First-principles data

Formula; Method; Result
Al(C2H5)Cp adsorbed on Al-terminated Al3Ti(110); rev-vdW-DF2; "nearest surface Ti distance from adsorbate Al 2.73 angstrom; minimum Al(ads)-Al(surf) bond distance 2.77 angstrom; nearest surface Al distance from adsorbate C 2.38 angstrom; longest intra-adsorbate Al-C bond length 2.26 angstrom; d_max(C-C) within the adsorbate 1.54 angstrom"
AlBrI adsorbed on Al-terminated γ-TiAl(110); rev-vdW-DF2; "nearest surface Ti distance from adsorbate Al 2.57 angstrom; minimum Al(ads)-Al(surf) bond distance 2.83 angstrom; nearest surface Al distance from adsorbate Br 2.73 angstrom; nearest surface Al distance from adsorbate I 3.00 angstrom; Al–Br bond length in the adsorbate 2.44 angstrom; Al–I bond length in the adsorbate 2.64 angstrom"